Simulation summary

MS0 gives the point defect Cd_Zn in hexagonal InLaZn (space group P63mc) (1 out of 8) a density of states within about 0.4 eV of the Fermi level of 0.290 states/eV per atom.